First-principles data

## AgCsTe(10-11) surface (R-3, #148)
r2SCAN+rVV10 results
VBM depth below vacuum: 3.67 eV

## Li2LuYTe4 (P2/m), (31-1) surface
r2SCAN+rVV10 results
VBM depth below vacuum: 5.09 eV

## Mg2Sb2Sr2Te(01-15) surface (R-3m, #166)
r2SCAN+rVV10 results
VBM depth below vacuum: 4.14 eV

## GeSe3Si(100) surface (P2_1/c, #14)
r2SCAN+D4 results
VBM depth below vacuum: 5.80 eV

## GaO4Ru(11-1) surface (P2_1/c, #14)
r2SCAN+rVV10 results
VBM depth below vacuum: 7.01 eV

## gadolinium aluminate (GdAlO3) (Pnma, #62), (101) facet
r²SCAN results
VBM depth below vacuum: 6.27 eV

## As2BaSn2(0001) surface (R-3m, #166)
r2SCAN+rVV10 results
VBM depth below vacuum: 4.11 eV

## BeN2W(11-20) surface (R3m, #160)
r²SCAN results
VBM depth below vacuum: 4.22 eV

## yttrium disilicate (Y2Si2O7) (Fd-3m, #227), (110) facet
r²SCAN results
VBM depth below vacuum: 5.53 eV

## BBe4PS4(11-20) surface (R3m, #160)
r²SCAN results
VBM depth below vacuum: 5.38 eV

## AlCuLi2P2(112) surface (P-4m2, #115)
r²SCAN results
VBM depth below vacuum: 4.02 eV

## CaO4Rb2Si(100) surface (I-4, #82)
r²SCAN results
VBM depth below vacuum: 4.85 eV

## O7Rb2ThTi2(001) surface (I4/mmm, #139)
r²SCAN results
VBM depth below vacuum: 3.32 eV

## SnSbSe2I (P321), (0001) surface
r2SCAN+rVV10 results
VBM depth below vacuum: 5.55 eV

## lanthanum oxyiodide (LaOI) (I4/mmm, #139), (001) facet
r²SCAN results
VBM depth below vacuum: 6.90 eV

## Sc5N7 (P4/mmm), (001) surface
r²SCAN results
VBM depth below vacuum: 3.57 eV

## NaS3SiSr3(1-10) surface (P-1, #2)
r²SCAN results
VBM depth below vacuum: 3.65 eV

## indium vanadate (InVO4) (P-1, #2), (01-1) facet
r2SCAN+rVV10 results
VBM depth below vacuum: 7.14 eV

## MoO3-II (P21/m), (001) surface
GGA-PBEsol results
VBM depth below vacuum: 8.48 eV
expt.: MoO3 (Pnma): ionisation energy = 9.5 eV

## F20Mg3Zn7(100) surface (Cmmm, #65)
r²SCAN results
VBM depth below vacuum: 8.66 eV

## AgInS2Se2Sn(001) surface (Imma, #74)
r2SCAN+rVV10 results
VBM depth below vacuum: 5.60 eV

## La2ZnP4 (P21), (100) surface
r²SCAN results
VBM depth below vacuum: 3.06 eV

## Dy3GaO6 (Cmc21), (110) surface
r²SCAN results
remark: 4f levels left out
VBM depth below vacuum: 5.62 eV

## AlLi2O4Pr(001) surface (I-42m, #121)
r²SCAN results
remark: 4f levels left out
VBM depth below vacuum: 4.89 eV

## lead metaniobate (PbNb2O6) (C2/c, #15), (100) facet
r²SCAN results
VBM depth below vacuum: 5.63 eV

## K2O10UW2(013) surface (Pnma, #62)
r²SCAN results
VBM depth below vacuum: 6.51 eV

## F6HfSr(100) surface (Fm-3m, #225)
r²SCAN results
VBM depth below vacuum: 9.51 eV

## Cd6Sb2Te4Zn(106) surface (C2, #5)
r2SCAN+rVV10 results
VBM depth below vacuum: 4.98 eV

## mercury telluride (HgTe) (F-43m, #216), (100) facet
r2SCAN+rVV10 results
VBM depth below vacuum: 5.11 eV
expt.: HgTe (F-43m): ionisation energy = 5.5 eV (photoelectric threshold)

## AuGaO2 (R-3m), (01-12) surface
r²SCAN results
VBM depth below vacuum: 4.93 eV

## SnSr3Te4(0001) surface (R-3m, #166)
r²SCAN results
VBM depth below vacuum: 5.12 eV

## CaCuSF (P4/nmm), (102) surface
r²SCAN results
VBM depth below vacuum: 3.66 eV